ordered In₃Te₂Se₀.₅S₁.₅ (P1) by r²SCAN → density 5.984 g/cc, average nearest-neighbor distance 2.750 Å, length of lattice vector a 6.968 Å, unit cell dimension b 8.104 Å, c-axis length 8.189 Å, average distance from S to its 5 nearest neighbors 2.797 Å
Zr3S2Te4 (P3m1), Hf substituting for Zr (site 2 of 3), 1 in 12 by HSE06+D3(BJ) (remark: doubtful) → N(E) within ~0.4 eV of EF 0.148 states/eV per atom
SnHgS₂ (P3̄m1), Pb substitutional on Sn, 1 in 9 by HSE12s → calculated largest energy gap near the Fermi level 0.544 eV, calculated HOMO-LUMO gap 0.000 eV
NbRu2Al (P4/mmm), (110) surface, 6.5 Å film by GGA-PBEsol → surface energy per unit area 2.58 J/m²
MgYCu₄ (F4̄3m), Ni substitutional on Cu, 1 in 16 by r²SCAN (remark: doubtful) → energy of substitution -0.04 eV
BaRh₃Zn₂ (P6/mmm) by r²SCAN → mean atomic volume 18.1 A^3/atom
wurtzite-stannite Cu₂CdSiS₄, O substitutional on S (site 1 of 3), 1 in 16 by GGA-PBEsol → calculated largest energy gap near the Fermi level 1.051 eV, calculated HOMO-LUMO gap 1.051 eV; vs lab value: undoped Cu2CdSiS4 (wurtz-stannite, Pmn21): band gap = 2.45 eV (300 K, indirect)
ordered Cd₀.₅Hg₀.₅S (P3m1), Cl substitutional on S (next to 4 Cd), 1 in 16 by r2SCAN+D3(BJ)-ATM → energy of substitution 0.31 eV
GaBPSb (P3m1) by HSE → calculated largest energy gap near the Fermi level 1.278 eV, calculated HOMO-LUMO gap 1.278 eV
tausonite (strontium titanate), Zr substitutional on Sr, 25% Zr by GGA-PBEsol (remark: doubtful: the cells may differ in a second way, such as a distortion that only some of them made, so their differences needn't come from the stated change) → net spin magnetisation per cell 1.908 Bohr magnetons, maximum local spin moment 0.324 Bohr magnetons
Ga₉NAs₈ (P31m), neutral As interstitial, 36-atom cell, from the pure elements by optPBE-vdW (remark: doubtful: it includes the strain energy of another functional's geometry) → energy of formation 3.09 eV
RbNa₂NiO₂ (I4/mmm), (100) slab, 6.9 Å film by HSE → electron affinity χ 1.61 eV
YBiO2I2 (P4mm), sheet, 3 layers by DFT-LDA → calculated electronic band gap 1.28 eV
InSn (Pmmn), (001) slab, 6.7 Å film by DFT-LDA (remark: doubtful: it includes the strain energy of another functional's geometry) → surface energy per unit area 0.39 J/m²
ordered CdS₀.₂₅Se₀.₇₅ (Pmm2), neutral antisite S on the Se sublattice (site 2 of 2), 32-atom cell, from the pure elements by PET-MAD-S 1.6 (machine-learned potential) → energy of formation -0.10 eV
CrRh2, (10-10) film, about 12 Å thick, with Pt for the outermost Rh by GGA-PBEsol → workfunction 5.02 eV
Ru₄Ir₄Ni (I4/mmm), (001) slab, 3.8 Å film by GGA-PBEsol → surface energy per unit area 3.27 J/m²
Ti2Sn3Se10 (C2/m) by rVV10 → N(E) within ~0.4 eV of EF 0.430 states/eV per atom
Ta₅Mo₄Fe (P4/mmm), neutral antisite Ta on the Fe sublattice, 40-atom cell by SOGGA11 → N(E) within ~0.4 eV of EF 0.707 states/eV per atom, electron spin polarization in an energy window around EF 1.96 %, maximum local spin moment 0.461 Bohr magnetons
TiTa₅Nb₂ (I4/mmm), neutral antisite Nb on the Ta sublattice (next to 8 Ta), 32-atom cell by GGA-PBEsol → N(E) within ~0.4 eV of EF 1.395 states/eV per atom
YAsS₄ (P1̄), nanosheet, 2 layers by PET-OMAD-S+D3(BJ) (machine-learned potential) → cleavage energy 0.48 J/m²
ZrSHBr (R3m), nanosheet, 1 layer by vdW-DF3-opt1 (remark: doubtful: it includes the strain energy of another functional's geometry) → heat of formation -1.39 eV atom⁻¹
MgCd2Te3 (Cmc21), (110) surface, 13.5 Å film by sX-LDA → calculated direct gap Eg,dir 2.152 eV
YSiGeTaO8 (I-4m2) by MACE-MPA-0 (machine-learned potential) → heat of formation -2.81 eV atom⁻¹